At the PBE0-D3(BJ)/SMD//B3LYP-D4 level, the aqueous cleavage of the Si-Si bond of SiH(OSiH3)(SiH3)-SiH3 (a cluster model of silicon's native oxide) by OH⁻ with N(CH3)4⁺ (3 further explicit waters, etchant at 1 mol/L, its parts already together, associative path) (remark: this method missed its lab check) shows a Gibbs free energy of association of the separated reactants into the reactant complex at 25 °C of 23.1 kJ/mol, a ΔG for forming the first intermediate, an adduct, from the separate reactants at 25 °C of 6.8 kJ/mol, a ΔG_TS2 (Si-Si breaking, T = 25 °C, relative to the free reactants) of 15.3 kJ/mol, a Gibbs free energy of the second intermediate (bond cleaved, new group on the central atom) relative to the separated reactants at 25 °C of 1.0 kJ/mol and a G(product complex) − G(separated reactants) at 25 °C of -90.1 kJ/mol.
According to PBEsol on HSE06 geometries, Nb_Si in beta-silicon nitride (charge 0, spin 1/2, about Cs symmetry, nucleus: Si with 4 N at 1.69 to 1.74 Å, 3.03 Å from the atom with the most spin, mean of 2 alike) (remark: the isotropic part lacks core polarization) has an isotropic part of the ²⁹Si hyperfine tensor of -42.5 MHz and a ²⁹Si dipolar hyperfine coupling T (A∥ = a_iso + 2T) of -2.52 MHz.
At the ωB97M-V//ωB97X-D3(BJ) level, gaseous RuO(CH3)Cp(CO) shows a 2S+1 (ground state) of 3.
At the r2SCAN level, an O atom (bonded to 1 In and 2 Ga; 3.74 Å from the defect) at interstitial H (charge +1; as a hydroxyl; nearest metals Ga at 2.3 Å, Zn at 2.4 Å, Zn at 2.5 Å, Zn at 2.5 Å and Ga at 2.9 Å) in amorphous InGaZnO4 of low density (5.53 g/cm³) (remark: not checked against measurements; a learned potential made the glass; without the cell's charged background, about 0.2 eV higher per unit of positive charge; with the core hole its sign may differ) shows an O 1s binding energy shift in the initial-state approximation, relative to the O mean in the pristine film of 0.21 eV and an initial-state O 1s core-level binding energy shift relative to the same atom in the defect-free structure of 0.13 eV.
According to r2SCAN-D4/SMD//B3LYP-D4, the aqueous cleavage of the Al-P bond of Al(OH)2(H2O)-PH2 (a cluster model of AlP) by HBr (3 further explicit waters, etchant at 1 mol/L, its parts already together, a path on which the metal first binds the new group) (remark: this method missed its lab check; in ωB97M-V/SMD it lies below a neighboring minimum, so is no barrier from that side; includes the metal's uptake of water; the metal may hold too few waters) has a Gibbs free energy change from the isolated reactants to transition state 3 (aluminum–phosphorus bond scission) at 25 °C of -56.6 kJ/mol.
At the PBEsol (partly with r2SCAN force constants) + T-matrix and Boltzmann transport level, C on In's site in zinc-blende InP [F-43m] (charge -1, C relaxed off the site, no free-carrier scattering, 1e20 defects/cm³) (remark: the same calculation in r2SCAN missed its lab check on dopants that give free carriers; the defect's scattering is probably a little low; rough, as its electronic state depends on the k-points; the force constants are rough) shows a κL reduction at 300 K of 69 % and an additional thermal resistivity at 300 K of 43 m K/kW.
According to ωB97M-V/C-PCM//B3LYP-D4 with no outer waters, the aqueous equilibrium [Zr(OH)4(H2O)2] + C7H6O3 ⇌ [Zr(C7H5O3)(OH)3(H2O)2] + H2O (ligand, in any protonation state: salicylate) (remark: not checked against measurements, and ωB97M-V/SMD's mean absolute error on binding constants is 9.3 log units) has a decimal logarithm of the equilibrium constant K at 25 °C of 6.2.
At the finite-field PBEsol level, those unreacted O-H bonds that were held in place (4 per cell) around the step O-SiMe3* + AlMe2(OiPr) → O-AlMe(OiPr)* + SiMe4 (earlier: SiMe3(NMe2) binds at O-H and loses NMe2 as HNMe2) on OH-terminated α-cristobalite SiO₂(101) with 4.9 single Si-OH groups per nm² (slab model with a cell area of 1.6 nm²) (remark: not checked against measurements; each bond is taken as a local mode) shows a total IR absorption intensity of these bonds' stretches in the step's initial state (E-field along the surface normal) of 21 km/mol.
According to r2SCAN, a germanium dangling bond back-bonded to three germanium atoms near the interface of GeO₂ with Ge(001) (0.9 Å into the Ge from interface 1, total charge 0, reaction: Ge-F + H2O → Ge-OH + HF) (remark: one path at one site in one model; not checked against measurements) has a reaction energy of 0.22 eV.
At the rev-vdW-DF2 level, NH₃ on rhodium(111) with a Me-amd precoverage of 2.5 per nm² (1.57 nm² cell, Me-amd: N,N'-dimethylacetamidinate) shows a d(N_ads–Rh_surf), shortest of 2.14 Å and a longest nitrogen-hydrogen bond length in the adsorbate of 1.03 Å.
According to HSE06 on r2SCAN geometries, a Ga atom (bonded to 4 O; 2.96 Å from the defect) at an O vacancy (charge +2; the missing O was bonded to 4 Zn; nearest metals Zn at 1.8 Å, Zn at 2.1 Å, Zn at 2.4 Å, Zn at 2.5 Å and Ga at 3.0 Å) in gallium zinc oxide (amorphous, 1 Ga per 1 Zn) (remark: such values missed their lab check; a learned potential made the glass) has a ⁷¹Ga NMR quadrupolar coupling parameter C_Q of 18.3 MHz.
At the r2SCAN+rVV10 level, the etch step F(g) → F (on the site's own Si), with none of the surface's bonds parted (the first reaction of F• near the Si-Si back bond of (*Si)3SiCl) on Si(111):Cl with one Cl per top Si (in-plane supercell area: 1.15 nm2) (remark: this method missed its lab check on barriers; another bond may react more easily; its electronic state is in doubt; semilocal DFT tends to lower or remove radicals' barriers; the etchant has already bound at the start; the saddle may be that of another motion) shows an activation energy from the initial state of 0.39 eV and a transition-state energy vs. reactants at infinite separation of -2.58 eV.
At the r2SCAN+rVV10 level, the Fe(001)/P4mm-BaTiO₃(001)/Fe(001) junction in short circuit (16 cation planes thick, ending in TiO2 below and BaO above, bcc Fe strained to fit the film, abrupt single-domain model, polarized away from the top interface, reached by spontaneous reversal from the opposite polarity, planes counted from the interface that the polarization points away from) (remark: not checked against measurements) shows an out-of-plane polar offset Δz(cation–anion) at cation plane 1 of 0.31 Å, an out-of-plane polar offset Δz(cation–anion) at cation plane 2 of 0.11 Å, an out-of-plane polar offset Δz(cation–anion) at cation plane 3 of 0.15 Å, an out-of-plane polar offset Δz(cation–anion) at cation plane 4 of 0.14 Å, an out-of-plane polar offset Δz(cation–anion) at cation plane 5 of 0.13 Å and an out-of-plane polar offset Δz(cation–anion) at cation plane 6 of 0.14 Å.
According to HISS + transition-state theory with r2SCAN prefactors, interstitial H in amorphous In-Ti-O with an In/Ti atomic ratio of 5/1 (S2 (155-atom structural model)) (remark: a learned potential made the glass; the activation energy is too high, to judge by measurements on In-Ga-Zn oxides) has a log10 of the defect diffusion coefficient in cm²/s for charge state +1 at 100 °C of -22.3, a log10 of the defect diffusion coefficient in cm²/s for charge state +1 at 200 °C of -17.6, a log10 of the defect diffusion coefficient in cm²/s for charge state +1 at 300 °C of -14.5 and a log10 of the defect diffusion coefficient in cm²/s for charge state +1 at 400 °C of -12.3.
At the r2SCAN+rVV10 level, one H2 molecule in MgAl₂O₄ in non-crystalline form (at one cell's bottleneck, in a ring of 3 Al, 1 Mg and 4 O atoms, centred 1.68 Å from the nearest atom of the undisturbed glass, closest contact H to Al 1.89 Å) (remark: not checked against measurements; a learned potential made the glass) shows a bottleneck energy of the easiest permeation path through the glass, relative to the permeant in vacuum of 1.97 eV, an Ea for diffusion (highest transition state on the easiest route through the glass vs. the most stable site) of 1.69 eV and a zero-point contribution to the permeation barrier of 0.22 eV.
According to optB86b-vdW, a bilayer of GaSe-type Ga2SSe (S-Ga-Ga-Se from the bottom) on GaS midway between AbbA BccB and AbbA CaaC stacking (registry given bottom first, anions in caps, strained to a shared lattice constant a) (remark: not checked against measurements) has an out-of-plane potential difference (top minus bottom, in vacuum) of 250.1 mV.
At the r2SCAN-D4/SMD//B3LYP-D4 level, F⁻-assisted Si–Ge bond oxidation by H₂O₂ in water for the SiH₂(OH)-GeH₃ cluster model of SiGe (3 additional explicit water molecules, 1 M preassociated etchant, stepwise oxidation) (remark: this method missed its lab check) shows a Gibbs free energy of association of the separated reactants into the reactant complex at 25 °C of 5.1 kJ/mol, a G(TS1) − G(separated reactants) for Si–O bond formation with H transfer at 25 °C of 42.5 kJ/mol, a ΔG for forming the first intermediate, an adduct, from the separate reactants at 25 °C of 37.6 kJ/mol, a G_rel of the 2nd TS (2 H transfers, T = 25 °C, zero at isolated reactants) of 40.6 kJ/mol, a Gibbs free energy of the second intermediate (adduct) relative to the separated reactants at 25 °C of 39.8 kJ/mol and a ΔG_TS3 (relative to separated reactants, Ge-O formation, Si-Ge cleavage, O-O cleavage, H transfer, T = 25 °C) of 21.0 kJ/mol.
According to transition-state theory on RPBE with r2SCAN+rVV10's prefactor, a single Fe adatom at a close-packed step of Ag(100) (remark: the same calculation in r2SCAN+rVV10 missed its lab check on barriers; the adatom is metastable, as it's lower once it enters or rearranges the surface) has a hop-over (roll-over) step-descent rate per path at 25 °C of 20 s⁻¹, a hop-over (roll-over) step-descent rate per path at 100 °C of 3700 s⁻¹, a hop-over (roll-over) step-descent rate per path at 250 °C of 1.5e+06 s⁻¹ and a hop-over (roll-over) step-descent rate per path at 400 °C of 4.1e+07 s⁻¹.
According to one-shot HSE06 on r2SCAN+rVV10 orbitals and geometries, an isolated slab with 6 metal-atom layers built from bulk ferroelectric Pca21 HfO₂ in the (010) orientation (c-polar, 2×1 surface cell (53 Å²), clean faces, 2 Al_Hf + 1 V_O, in the middle of the film) (remark: not checked against measurements; the doped film is only metastable; the k-mesh can miss a band edge) has an ionization energy of the face with the higher pre-doping vacuum level of 8.93 eV, an ionization potential, face with the lower vacuum level before doping of 8.65 eV, an electron affinity at the face with the higher vacuum level before doping of 3.78 eV, a χ at the face whose vacuum level was lower before doping of 3.50 eV and a calculated band gap (counting any surface states) of 5.15 eV.
At the r2SCAN level, the recoil ejection of F from the surface of hydroxylated monoclinic HfO2(001), with 7.6 bridging OH per nm², then modified (added HF: 0.9 per nm²) (F bonded to 1 surface Hf atom and 0.08 Å lower than the highest atom, initial velocity along the outward normal, 1.06 nm² supercell, T = 0 K) shows an initial length of the F–Hf bond to the surface of 1.99 Å, a pre-recoil Bader charge QB of the F that receives the kick of -0.76 e and an average QTAIM charge of the Hf atoms directly bonded to it before the impulse of 2.67 e.
According to r2SCAN + harmonic transition-state theory, Cl diffusing interstitially in ruthenium dioxide [P4₂/mnm, tetragonal] (in its stable configuration Cl displaces O and occupies its site, along [001], where diffusion is fastest, HCl and H₂ partial pressures of 1 bar each, dilute limit assumed, compound formation neglected) (remark: not checked against measurements; run without spin, though r2SCAN would give the crystal moments; one saddle of the network is mostly a move of host atoms, with an assumed prefactor; an unconverged hop may be higher; reaching this path from the most stable site may cost more) has a log₁₀[Φ/(atoms m⁻¹ s⁻¹)] at 100 °C of -79.6, a log₁₀[Φ/(atoms m⁻¹ s⁻¹)] at 400 °C of -36.6 and a log₁₀[Φ/(atoms m⁻¹ s⁻¹)] at 800 °C of -16.6.
According to r2SCAN-D4//ωB97X-D3(BJ), the gas-phase ion-pair formation e⁻ + GeMe3(dmp) → GeMe2(dmp)⁺ + CH3⁻ + e⁻ (dmp: 3-dimethylaminopropyl) (remark: not checked against measurements) has a thermodynamic threshold (T = 0 K) of 7.40 eV.
According to HSE06-D3(BJ)//r2SCAN+rVV10, the reaction Sn* + PEt3(g) → Sn(PEt3)* at a top Sn atom (originally bonded to 6 F) on (001) surface of SnF₄ (in-plane supercell area: 1.65 nm2) (remark: not checked against measurements; a state may be metastable) has an energy of reaction for ligand uptake of -2.61 eV.
According to HSE06 on r2SCAN geometries, ZnTe (F-43m) with Sb on 6.25% of the Te sites (1.1×10²¹ cm⁻³) (periodic array of neutral dopants, at the undoped r2SCAN+rVV10 lattice, no spin-orbit coupling) (remark: not checked against measurements) has an rms hole–defect scattering matrix element of the dopant multiplied by supercell volume Ω, for q = 0.73 Å⁻¹ at 0.23 eV from the valence band maximum of 160 eV Å³.
At the r2SCAN molecular dynamics level, one impact of a neutral 25 eV H atom on reconstructed F-terminated amorphous Al₂O₃ (perpendicular incidence, target point 0.1 Å from the highest Al, line 0.84 Å from F lying 1.3 Å above the top and 0.10 Å from Al lying at the top, substrate at 0 K, depth zero at the host's highest atom and negative above it) (remark: one trajectory, not a mean; a learned potential made the glass) shows a rise in potential energy 5.6 fs into the simulation of 21.27 eV, a rise in potential energy 6.6 fs into the simulation of 5.92 eV, a rise in potential energy 8.6 fs into the simulation of 0.33 eV, a rise in potential energy 10.5 fs into the simulation of 0.65 eV, a rise in potential energy 11.5 fs into the simulation of 0.86 eV and a rise in potential energy 13.4 fs into the simulation of 1.24 eV.
At the PBEsol level, diffusion of the pair of substitutional Sn and a vacancy on Cu sites along the (211) twin boundary in θ-CuAl2 (remark: not checked against measurements; the defect's lowest form includes an antisite, and might come apart) shows a segregation energy referenced to the identical defect in bulk CuAl₂ (negative values favor segregation) of -0.61 eV.
At the DD-PBE0 on HSE06 geometries level, F_O-Si_Hf in ordered Hf₀.₅Zr₀.₅O₂ [Pc, monoclinic] (polar orthorhombic phase, Hf and Zr in alternate (001) planes, charge 0, spin 1/2, on the O site with 2 Hf and 1 Zr at a mean 2.11 Å, about C1 symmetry, nucleus: Zr with 7 O at 2.10 to 2.29 Å, 3.3 Å from the atom with the most spin) (remark: this charge is never the stable one; the isotropic part lacks core polarization) shows an axial hyperfine parameter b of ⁹¹Zr (defined by A∥ = a + 2b) of -0.89 MHz.
According to HSE06, Li_Ga-Vac_O in β-gallium oxide [C2/m, monoclinic] (Ga site: 4-fold O coordination, mean distance 1.84 Å, O site: 3-fold Ga coordination, mean distance 1.91 Å, net moment 2 μB (q = +2) and 1 μB (q = +1)) has a ΔQ (+2/+1) of 2.58 amu^½ Å and a maximum atomic displacement between charge states +2 and +1 of 0.22 Å.
At the r2SCAN level, Ti_In-Vac_In in cubic indium oxide (first In site 6-coordinate by O, mean 2.18 Å, second In site 6-coordinate by O, mean 2.19 Å, spin-only moments 2 μB (charge +2) and 1 μB (charge +1)) (remark: the same atoms are lower as another defect; one charge would lose its carrier to a band; this method missed its lab check) shows an E(+2/+1) - E_VBM of -0.03 eV and an E_CBM - E(+2/+1) of 1.70 eV.
According to r2SCAN, Be_Ga-Mg_Ga in wurtzite gallium nitride (N↑ − N↓ equivalent to 1 μB at q = +1 and 0 μB at q = 0) (remark: one charge is never the lowest (negative U); the spin is unsure; one charge would lose its carrier to a band; from an extrapolated curve; such values missed their lab check) has an E_rel (q = +1, from the q = 0 geometry) of 1.06 eV and a mean number of phonons emitted (Huang–Rhys factor) on relaxing in charge state +1 from the charge 0 geometry of 21.
At the r2SCAN on r2SCAN+rVV10 geometries level, an N atom (bonded to 2 C and Hf; one of 4 alike) of intact adsorbed Hf(NMe2)4 on AlN(10-10), with one OH on each top Al and one H on each top N (coverage 1.08 per nm²) (remark: the surface is metastable, as it has a lower form; at best metastable, as a reacted form is lower) shows a ground-state Bader charge of N of -1.31 e, a N Bader charge (core-hole state, incl. hole charge) of -1.21 e, a Bader electrons gained by the adsorbate upon core-hole creation (overestimates the charge transfer) of 0.09 and a spread of the N 1s initial-state shifts across like atoms (highest minus lowest) of 0.60 eV.
According to LC-ωPBE-D3(BJ)/SMD//B3LYP-D4, the aqueous reaction with reactants NH₂OH and SiH(OH)₂(GeH₃) and products SiH(OH)₂(ONH₂) and GeH₄ (1 molar in pure water, molecules treated as undissociated, explicit solvent omitted) (remark: checked against only a few measurements) has a change in Gibbs energy on reaction at 25 °C of -89.2 kJ/mol.